DFT results

Calculations on HfZrN2F2 in P-4m2 (+3% [110] uniaxial strain) with PBE yield a total energy per atom referenced to zero strain of 11.48 meV per atom and a uniaxial tensile stress (negative in compression) of 11.61 GPa. Calculations on In4S3Se3 in R32 (-3.6% equibiaxial strain in (10-10), other strain components zero) with r2SCAN yield a total energy per atom referenced to zero strain of 34.22 meV per atom and an average in-plane stress (tensile positive) of -6.865 GPa. Calculations on the tantalum platinum selenide TaPt3Se8 in P2/m (biaxial ε∥ = +3.6%, (100) plane) with PBE+D3(BJ) yield a total energy per atom referenced to zero strain of 20.75 meV per atom and an average in-plane stress (tensile positive) of 4.436 GPa. With SevenNet-0 (machine-learned potential), we obtain for T-La2CuO4 in I4/mmm (+3% biaxial strain in the (001) plane, other dimensions held) a total energy per atom referenced to zero strain of 22.73 meV per atom and an average in-plane stress (tensile positive) of 8.049 GPa. With PET-OMat-S (machine-learned potential), we obtain for Al2NP in P3m1 (+4.5% [0001]/[1-100] shear strain) a total energy per atom referenced to zero strain of 4.575 meV per atom and a shear component of the stress tensor of 2.154 GPa. Calculations on Fe2Co2PtNi3 in P4mm (-2% uniaxial strain along [001]) with MACE-MPA-0 (machine-learned potential) yield a total energy per atom referenced to zero strain of 1.908 meV per atom and a uniaxial tensile stress (negative in compression) of -2.491 GPa. Calculations on Ge2Sb2Se2Te3 in Cm (+1% [100] uniaxial strain) with PET-OMat-S (machine-learned potential) yield a total energy per atom referenced to zero strain of 0.343 meV per atom and a uniaxial tensile stress (negative in compression) of 0.371 GPa. With PBE, we obtain for InAlAsSb in R3m (-3.6% biaxial strain in the (0001) plane) a total energy per atom referenced to zero strain of 27.09 meV per atom and an average in-plane stress (tensile positive) of -4.286 GPa. Calculations on the tungsten molybdenum sulfide WMoS4 in P-6m2 (+1% [0001] uniaxial strain) with rev-vdW-DF2 yield a total energy per atom referenced to zero strain of 0.128 meV per atom and a uniaxial tensile stress (negative in compression) of 0.472 GPa. Calculations on the thallium scandium fluoride TlScF4 in P4/mmm (+1% [001] uniaxial strain) with PET-MAD-S 1.6 (machine-learned potential) yield a total energy per atom referenced to zero strain of 0.416 meV per atom and a uniaxial tensile stress (negative in compression) of 0.735 GPa. With PBEsol, we obtain for the cadmium zinc sulfide CdZn5S6 in P3m1 (biaxial ε∥ = +3%, (0001) plane) a total energy per atom referenced to zero strain of 14.53 meV per atom and an average in-plane stress (tensile positive) of 3.847 GPa. Calculations on SiO2 in C2 (uniaxial [010] strain of -3%, laterally clamped) with MACE-MPA-0+D3(BJ) (machine-learned potential) yield a total energy per atom referenced to zero strain of 4.474 meV per atom and a uniaxial tensile stress (negative in compression) of -2.743 GPa. With GFN1-xTB (tight binding), we obtain for Al2PAs in Pmn21 (biaxial ε∥ = -0.8%, (001) plane) a total energy per atom referenced to zero strain of 1.301 meV per atom and an average in-plane stress (tensile positive) of -1.231 GPa. With MACE-MPA-0 (machine-learned potential), we obtain for LaYNb2O8 in C2 (+6.75% shear strain between [100] and [010]) a total energy per atom referenced to zero strain of 6.826 meV per atom and a shear component of the stress tensor of 2.326 GPa. With LDA, we obtain for stannite Cu2CdGeSe4 in I-42m (-3.6% biaxial strain in the (001) plane) a total energy per atom referenced to zero strain of 14.91 meV per atom and an average in-plane stress (tensile positive) of -3.067 GPa. Calculations on TaCrMoC3 in P3m1 (+1% biaxial strain in the (0001) plane) with MACE-MPA-0 (machine-learned potential) yield a total energy per atom referenced to zero strain of 3.316 meV per atom and an average in-plane stress (tensile positive) of 5.218 GPa. Calculations on Ca4Al6O13 in I-43m (-3% biaxial strain in the (001) plane) with rigid-ion Morse (force field) yield a total energy per atom referenced to zero strain of 7.956 meV per atom and an average in-plane stress (tensile positive) of -2.954 GPa. Calculations on ZnSiO3 ilmenite (-1.5% [1-100] uniaxial strain) with MACE-MPA-0 (machine-learned potential) yield a total energy per atom referenced to zero strain of 1.837 meV per atom and a uniaxial tensile stress (negative in compression) of -4.152 GPa. With PBEsol, we obtain for perovskite-type RbNbO3 in Amm2 (biaxial ε∥ = -1%, (001) plane) a total energy per atom referenced to zero strain of 3.026 meV per atom and an average in-plane stress (tensile positive) of -3.351 GPa. With GFN1-xTB (tight binding), we obtain for the titanium vanadium nitride Ti4V3N7 in C2/m (+2% [100] uniaxial strain) a total energy per atom referenced to zero strain of 2.179 meV per atom and a uniaxial tensile stress (negative in compression) of 4.635 GPa. Calculations on the indium gallium aluminum phosphide InGaAlP3 in P3m1 (biaxial ε∥ = +2%, (0001) plane) with AM05 yield a total energy per atom referenced to zero strain of 8.584 meV per atom and an average in-plane stress (tensile positive) of 3.084 GPa. With PBEsol, we obtain for MgLaTl in P-62m (-1.6% uniaxial strain along [11-20]) a total energy per atom referenced to zero strain of 1.512 meV per atom and a uniaxial tensile stress (negative in compression) of -1.092 GPa. Calculations on Sc2InGaSe6 in R3 (+2% biaxial strain in the (0001) plane) with SevenNet-0 (machine-learned potential) yield a total energy per atom referenced to zero strain of 5.410 meV per atom and an average in-plane stress (tensile positive) of 1.720 GPa. With PET-MAD-S 1.6+D3(BJ) (machine-learned potential), we obtain for the hafnium zirconium oxide Hf3ZrO8 in P-42m (-3.6% equibiaxial strain in (001), other strain components zero) a total energy per atom referenced to zero strain of 61.02 meV per atom and an average in-plane stress (tensile positive) of -26.53 GPa. With bond-order (force field), we obtain for the cadmium zinc telluride CdZnTe2 in R3m (uniaxial [11-20] strain of +2%, laterally clamped) a total energy per atom referenced to zero strain of 2.819 meV per atom and a uniaxial tensile stress (negative in compression) of 1.449 GPa. Calculations on the hafnium zirconium titanium nitride HfZrTiN3 in P3m1 (biaxial ε∥ = -3%, (0001) plane) with PET-MAD-S 1.6 (machine-learned potential) yield a total energy per atom referenced to zero strain of 23.98 meV per atom and an average in-plane stress (tensile positive) of -11.82 GPa. With PET-OMat-S (machine-learned potential), we obtain for Sn4Si4C5Ge3 in Pm (-2.25% biaxial strain in the (100) plane, other dimensions held) a total energy per atom referenced to zero strain of 13.14 meV per atom and an average in-plane stress (tensile positive) of -5.640 GPa. Calculations on MgZn4S3Se2 in R3m (-0.8% biaxial strain in the (0001) plane) with PET-MAD-S 1.6+D3(BJ) (machine-learned potential) yield a total energy per atom referenced to zero strain of 1.144 meV per atom and an average in-plane stress (tensile positive) of -1.098 GPa. With SevenNet-0 (machine-learned potential), we obtain for GdS in Fm-3m (-1.5% biaxial strain in the (11-20) plane) a total energy per atom referenced to zero strain of 4.092 meV per atom and an average in-plane stress (tensile positive) of -2.030 GPa. Calculations on the zirconium titanium oxide ZrTiO4 in Cmmm (+0.75% [001] uniaxial strain) with PET-MAD-S 1.6+D3(BJ) (machine-learned potential) yield a total energy per atom referenced to zero strain of 0.668 meV per atom and a uniaxial tensile stress (negative in compression) of 2.571 GPa. Calculations on the gallium aluminum nitride GaAl6N7 in R3m (biaxial ε∥ = +3%, (0001) plane) with PET-OMAD-S+D3(BJ) (machine-learned potential) yield a total energy per atom referenced to zero strain of 25.77 meV per atom and an average in-plane stress (tensile positive) of 12.60 GPa. Calculations on HfFeSe in F-43m (+1.2% uniaxial strain along [111]) with PET-OMAD-S (machine-learned potential) yield a total energy per atom referenced to zero strain of 0.970 meV per atom and a uniaxial tensile stress (negative in compression) of 1.584 GPa.